Calculated properties

Calculations on B₂PAs (I4̄2d) with DFT-PBEsol yield a lowest zone-centre optic mode frequency (negative when imaginary) of 212.9 cm-1.